optB88-vdW//r²SCAN+rVV10 run on clean ruthenium (0001) surface, reaction [C2F3O2]* + HfCl4 → Cl* + [C2F3O2]HfCl3* at a full inhibitor layer of CF3COOH (bound by CF3COOH → C2O2F3* + ½ H2; 6.3 per nm²), 1.57 nm² surface unit cell (remark: not checked against measurements) finished: reaction energy from the separated reactants to the adsorbed products = -0.47 eV
RPBE//rev-vdW-DF2 run on loss of a C atom from CH3C(C)CH* to the Al/Co-terminated CoAl(110) surface, leaving CH3CCH* + C* (remark: not checked against measurements) finished: energy of reaction with all species adsorbed separately = -0.47 eV
rev-vdW-DF2 run on elementary step AlHCl* → AlCl* + H* at the Al/Ir-terminated (110) surface of IrAl (remark: this method puts whole depositions too far uphill; a bond is so stretched that an adsorbate may be little more than its pieces) finished: energy of reaction with all species adsorbed separately = -0.14 eV
optB88-vdW//r²SCAN+rVV10 run on a-SiO2 (4.1 OH/nm²), reaction O-H* + RuCpEt(CO)2 → O-RuEt(CO)2* + CpH (RuCpEt(CO)2 = dicarbonyl(cyclopentadienyl)(ethyl)ruthenium), 1.45 nm² surface unit cell (remark: not checked against measurements; one patch of a glass that a learned potential made; the reference surface relaxed to a lower form; the slab has a lower form) finished: reaction energy from the separated reactants to the adsorbed products = -0.18 eV, reaction energy between isolated reactants and isolated products = 0.72 eV, overall reaction energy, separated reactants to separated products (annealed surface) = 0.57 eV, desorption energy E_des of the gas-phase product = 0.90 eV
r²SCAN+rVV10//rev-vdW-DF2 run on the reaction cyclo[CCHCHCHCHCH]* → CHCHCHCHCHC* on Si-terminated C49-TiSi2(021) (axes a < c < b) (remark: not checked against measurements) finished: energy of reaction with all species adsorbed separately = 0.25 eV
r²SCAN+rVV10//rev-vdW-DF2 run on reaction cyclo[CH2CH2CH2CH2CH]* → cyclo[CH2CH2CH2CHCH]* + H* on Si-terminated NiSi2(111) (remark: not checked against measurements) finished: energy of reaction with all species adsorbed separately = 0.35 eV
r²SCAN+rVV10//rev-vdW-DF2 run on MoO(OH)I2(a) → MoOI2(a) + OH(a) on the molybdenum (321) surface (remark: this method puts whole depositions too far uphill; a bond is so stretched that an adsorbate may be little more than its pieces) finished: energy of reaction with all species adsorbed separately = -0.72 eV
rev-vdW-DF2//r²SCAN+rVV10 run on bare Cu(111), reaction PhSH → SPh* + H* (by S-H scission; PhSH = benzenethiol), 0.88 nm² cell (remark: not checked against measurements) finished: reaction energy from the separated reactants to the adsorbed products = -1.50 eV
optB88-vdW//rev-vdW-DF2 run on the reaction TaH2* + H* → TaH* + H2* on Si-terminated TaSi2(10-12) (remark: this method puts whole depositions too far uphill; the surface itself rearranges) finished: energy of reaction with all species adsorbed separately = 0.83 eV
rev-vdW-DF2//r²SCAN+rVV10 run on wurtzite CoO(0001) with 5.7 bridging OH per nm² (a model of native cobalt oxide), reaction O-H* + Hf(OiPr)4 → O-Hf(OiPr)3* + iPrOH (Hf(OiPr)4 = tetraisopropoxohafnium), 1.40 nm² surface unit cell (remark: not checked against measurements; this method nearly closes the oxide's gap) finished: reaction energy from the separated reactants to the adsorbed products = -2.13 eV, reaction energy between isolated reactants and isolated products = -1.60 eV, desorption energy E_des of the gas-phase product = 0.53 eV
rev-vdW-DF2 run on SiH2SiH2* dissociation to 2 SiH2* on the Ni/Si termination of NiSi(111) (remark: not checked against measurements) finished: energy of reaction with all species adsorbed separately = -0.08 eV
optB88-vdW//r²SCAN+rVV10 run on β-Si3N4(0001) with 6.0 OH/nm² and 6.0 NH/nm², reaction O-H* + MoOF4 → O-MoOF3* + HF, 1.50 nm² surface unit cell (remark: not checked against measurements; the slab has a lower form) finished: reaction energy between isolated reactants and isolated products = -0.31 eV